DFT results

Compound  Symmetry  System  Functional  Remark  Result
NiNbHfSi2 (010) surface  C2/m  7.6 Å thick  MACE-MPA-0 (machine-learned potential)  -  surface energy γ 2.24 J m⁻²
Al3CuY3Si2  P31m  Sn on the Al site (Sn_Al), 1 of 9 replaced  r2SCAN  -  density of states within about 0.4 eV of the Fermi energy 0.363 states/eV per atom
Al6MoNb  C2/m  -  optB88-vdW  -  density of states within about 0.4 eV of the Fermi energy 0.317 states/eV per atom; spin polarization ratio near the Fermi energy 11.13 %; maximum site-projected spin moment 0.408 Bohr magnetons
SnGe3  C2  (100) surface, 10.4 Å film, hydrogen-capped  BEEF-vdW  doubtful: it includes the strain energy of another functional's geometry  surface energy γ relative to the bulk crystal and gas-phase H2 0.479 J m⁻²
FeNi5Ga2  I4/mmm  (100) surface, 5.5 Å film  PBEsol  -  theoretical energy band gap 0.00 eV
TaWCr2  P4/mmm  -  vdW-DF3-opt2  -  density of states within about 0.4 eV of the Fermi energy 0.628 states/eV per atom
Al3CuCo (11-20) surface  R3m  8.2 Å thick  PBEsol  -  magnetization M 0.24 μ_B/atom
MnGaAl2  I4/mmm  (100) surface, 5.6 Å film  SOGGA  -  WF 4.58 eV
ordered Hf0.75Ti0.25S0.5Se1.5  C2/m  2D form, 2L  HSE06+D3  -  theoretical energy band gap 0.95 eV
Pt2YCa (110) surface  P4/mmm  7.3 Å thick  r²SCAN+SOC  -  surface energy γ 1.06 J m⁻²
Mg2TiRh4In  P4/mmm  neutral Rh vacancy, 32-atom cell  HSE06  -  density of states within about 0.4 eV of the Fermi energy 0.215 states/eV per atom
NbSi2C3  Imm2  -  v2-sregTM  -  theoretical energy band gap 0.00 eV
LiAgAl2Se4  I-4  Sn substituting for Al (site 2 of 2), 1 in 8  r2SCAN  -  length of lattice vector a 5.965 Å; length of lattice vector c 11.04 Å; average of the 4 shortest interatomic distances from the doping site 2.698 Å; relative variation of the volume per atom 2.765 %
VTaSi (001) surface  Pnma  11.8 Å thick  HSE12s  -  density of states within about 0.2 eV of the Fermi energy 0.473 states/eV per atom
Au2RbAsS4 (010) surface  I222  11.8 Å thick  vdW-DF-C09  doubtful: it includes the strain energy of another functional's geometry  surface energy γ 0.25 J m⁻²
Ga5Al3Sb8  Cmm2  Se substituting for Sb (next to 3 Al and 1 Ga), 1 in 16  SevenNet-0 (machine-learned potential)  -  substitution energy E_sub -0.82 eV
TiF (titanium monofluoride)  -  Cl on the F site (Cl_F) in a sheet, 1 of 18 replaced  r²SCAN+SOC  -  WF 4.09 eV
BV2  P-3m1  -  PBEsol+DMFT  -  theoretical energy band gap 0.00 eV
TaZr7C4N4  Pm  Hf on the Zr site (Hf_Zr) (site 5 of 7), with 7.14% hafnium  PBEsol  -  density of states within about 0.4 eV of the Fermi energy 0.318 states/eV per atom
Pt8Al  -  (100) film, about 8 Å thick ({110} on the underlying cubic axes), with Pd for the outermost Pt  HSE06  -  theoretical energy band gap 0.00 eV
Co2ZrP2  -  (100) surface slab, film thickness ~7 Å, plane indexed on the ordered lattice  HSE06  -  magnetization M 0.35 μ_B/atom
LiPoO2Br  P21/m  (001) surface, 21.5 Å film  SG4  -  theoretical energy band gap 1.84 eV
Co5Ir4 (100) surface  I4/mmm  7.7 Å thick  r2SCAN  -  magnetization M 1.32 μ_B/atom
AlGa2N2P  P3m1  neutral Ga monovacancy (V_Ga) (next to 1 N), simulation box of 24 atoms  TPSS  -  density of states within about 0.4 eV of the Fermi energy 0.142 states/eV per atom